DFT results

Formula & Symmetry & Case & Theory & Result \\
\hline
Co2P3O10 & P21 & element: Li & the filling of voids (a learned potential's choice of filling) & Li atoms taken up per formula unit 1 \\
NiSb2TbZr & P-6m2 & - & the learned potential PET-OMat, at its own relaxed structure and not DFT's & volume in a learned potential, at its own relaxed structure 22.71 Å³ per atom; formation energy in a learned potential, at its own relaxed structures -0.771 eV per atom; energy above rivals in a learned potential, at its own relaxed structures 69 meV per atom \\